F-43m AlP(110) on Pm-3m SrTiO3(110) / r2SCAN+rVV10 / work of separation: 1.73 J/m² / shortest distance across: 1.83 Å / interface dipole: 2.09 eV
Fddd Ag2SO4 (001) on top of R-3m GeSb2Te4 (0001) / r2SCAN+rVV10 / work of separation: 0.39 J/m² / shortest distance across: 2.90 Å / interface dipole: 1.05 eV
Fm-3m PrH2(111) on P-4m2 AlInAs2(112) [zincblende (110)] / r2SCAN+rVV10 (remark: this method failed a lab check: work of separation) / work of separation: 1.34 J/m²
Fddd Ag2SeO4(011) on P4/nmm PrOI(001) / r2SCAN+rVV10 / work of separation: 0.37 J/m² / shortest distance across: 3.03 Å / interface dipole: 0.59 eV
Fm-3m ErAs (100) on top of P63/mcm Ti5Si3 (10-10) / r2SCAN+rVV10 / work of separation: 2.60 J/m² / shortest distance across: 2.47 Å / contact potential: 0.41 eV
P63/mmc Pt2Si3(0001) on Pm-3m NdZn(111) / r2SCAN+rVV10 / work of separation: 2.97 J/m² / shortest distance across: 2.40 Å / contact potential: 0.69 eV
Fm-3m Ir (100) on top of Fm-3m NiO (100) / r2SCAN+rVV10 (remark: this method failed a lab check: work of separation) / work of separation: 1.98 J/m²
BL BiBr3 / r2SCAN+rVV10 / work of separation: 0.165 J/m² / shear stiffness: 8.8 GPa/nm / gap between the layers' outermost nuclei: 3.077 Å
I-4 Ni3P (100) on top of Pm-3m ScRh3 (100) / r2SCAN+rVV10 / work of separation: 4.02 J/m² / shortest distance across: 2.20 Å / contact potential: -0.18 eV
P-31m CaSb2O6 (11-20) on top of I-42d CuBS2 (103) / r2SCAN+rVV10 / work of separation: 1.19 J/m² / shortest distance across: 1.40 Å / interface dipole: -1.03 eV
Au(001) on C(110) (diamond structure) / r2SCAN+rVV10 (remark: this method failed its lab check) / work of separation: 2.34 J/m² / work of adhesion (at most twice the metal's surface energy): 2.34 J/m²; vs observed: Au on C (diamond): work of adhesion 0.12 J/m² (liquid metal, contact angle)
P6422 TaSi2 (0001) on top of Fm-3m TmN (100) / r2SCAN+rVV10 (remark: this method failed a lab check: work of separation) / work of separation: 1.90 J/m²